Simulation summary

Within RPBE, an indium adatom on copper (100) (remark: the same calculation in r2SCAN+rVV10 missed its lab check on metal adatoms) is found to have a ΔE_ads from the free atom (negative = exothermic) of -2.289 eV.

an individual Ti adatom on Au(111) at +1.5% (tensile) in-plane biaxial strain was studied in DFT (PBEsol) (remark: the same calculation in r2SCAN+rVV10 missed its lab check on metal adatoms), where its ΔE_ads from the free atom (negative = exothermic) equals -4.425 eV.

Within HSE06+D3(BJ)//r2SCAN+rVV10, an isolated Ge adatom on single-layer MoTe2 (remark: not checked against measurements; functionals disagree on its spin) is found to have a ΔE_ads from the free atom (negative = exothermic) of -1.485 eV.

Within rev-vdW-DF2, an adsorbed Rh monomer on ML 1T-ZrS2 (remark: the same calculation in r2SCAN+rVV10 missed its lab check on metal adatoms) is found to have a ΔE_ads from the free atom (negative = exothermic) of -4.978 eV.

Within DFT (PBEsol), a bismuth adatom on rhodium (111) (remark: the same calculation in r2SCAN+rVV10 missed its lab check on metal adatoms) is found to have a ΔE_ads from the free atom (negative = exothermic) of -4.648 eV.

a single Os adatom on Si(111), with one Cl on each top Si atom was studied in HSE06+D3(BJ)//r2SCAN+rVV10 (remark: the same calculation in r2SCAN+rVV10 missed its lab check on metal adatoms; the adatom is metastable, as it's lower once it enters or rearranges the surface; it lies within the top layers, so is no ordinary adatom; the program warned about an electronic state; may depend on the cell and k-mesh), where its ΔE_ads from the free atom (negative = exothermic) equals -4.533 eV.

Mo on Pt(111)-supported pseudomorphic bilayer Ag (one adatom) was studied in RPBE (remark: the same calculation in r2SCAN+rVV10 missed its lab check on metal adatoms; the added element's arrangement is assumed), where its ΔE_ads from the free atom (negative = exothermic) equals -1.519 eV.

a nickel adatom on silver (110) was studied in r2SCAN+rVV10 (remark: this method missed its lab check on metal adatoms; the adatom is metastable, as it's lower once it enters or rearranges the surface), where its ΔE_ads from the free atom (negative = exothermic) equals -3.284 eV.